- perovskite PbTiO3:Zr (1 Zr_Ti per 8 f.u.), equilibrium P4mm lattice, pseudocubic axes a, b, c from shortest to longest: PBEsol on r2SCAN+rVV10 geometries (remark: not checked against measurements; functionals give different forms of the perovskite cell) average BEC of Pb along a 3.75 e, site-averaged b-axis Born effective charge of lead 3.75 e, average c-axis Born charge of lead 3.36 e, average BEC of Ti along a 5.99 e, site-averaged b-axis Born effective charge of titanium 5.99 e, average c-axis Born charge of titanium 5.18 e